Ti<sub>Al</sub> in chalcopyrite silver thioaluminate in I-42d (substituted fraction x = 1/8) was studied in HLE17, where its total spin magnetic moment of the cell equals 1 Bohr magnetons and its max. atomic spin moment m<sub>s</sub> equals 1.000 Bohr magnetons.

Within SCAN+rVV10, a neutral Sb vacancy (site 3 of 3) in InAl3PSb3 in Pmm2 (32-atom cell) is found to have a total spin magnetic moment of the cell of 0.998 Bohr magnetons and a max. atomic spin moment m<sub>s</sub> of 0.073 Bohr magnetons.

V<sub>Sr</sub><sup>0</sup> in strontium gallate in I-42d (simulation box of 28 atoms) was studied in DD-r2SCANH, where its total spin magnetic moment of the cell equals 2 Bohr magnetons and its max. atomic spin moment m<sub>s</sub> equals 0.311 Bohr magnetons.

In<sub>Sn</sub> in distrontium stannate in Pbam (substituted fraction x = 1/4) was studied in r2SCAN+D3(BJ), where its total spin magnetic moment of the cell equals 1 Bohr magnetons and its max. atomic spin moment m<sub>s</sub> equals 0.161 Bohr magnetons.

Ru<sub>Ta</sub> (site 4 of 4) in BaTa<sub>6</sub>O<sub>16</sub> in Amm2 (with 16.7% ruthenium) was studied in DD-PBE0 (remark: doubtful: the moment doesn't fit the electron count, so bands are partly filled on this k-mesh), where its total spin magnetic moment of the cell equals 1.665 Bohr magnetons and its max. atomic spin moment m<sub>s</sub> equals 1.099 Bohr magnetons.

Mn<sub>i</sub><sup>0</sup> in Cs<sub>2</sub>LiMnH<sub>6</sub> in P-3 (simulation box of 30 atoms) was studied in r²SCAN, where its total spin magnetic moment of the cell equals 9 Bohr magnetons and its max. atomic spin moment m<sub>s</sub> equals 3.880 Bohr magnetons.

V<sub>O</sub><sup>0</sup> (site 2 of 3) in KCr<sub>3</sub>O<sub>8</sub> in P-1 (simulation box of 36 atoms) was studied in PBEsol (remark: doubtful: it relaxed to a cell whose proportions differ from the given one's by over 8%), where its total spin magnetic moment of the cell equals 10.93 Bohr magnetons and its max. atomic spin moment m<sub>s</sub> equals 2.164 Bohr magnetons.

Sn<sub>Sb</sub> (site 2 of 2) in B<sub>5</sub>P<sub>2</sub>AsSb<sub>2</sub> in R3m (substituted fraction x = 1/6) was studied in mBEEF (remark: doubtful), where its total spin magnetic moment of the cell equals 0.200 Bohr magnetons and its max. atomic spin moment m<sub>s</sub> equals 0.024 Bohr magnetons.